r²SCAN+D4 run on ordered Mg0.25Hg0.75Te [P-4m2, no. 115] finished: calculated E_gap = 0.23 eV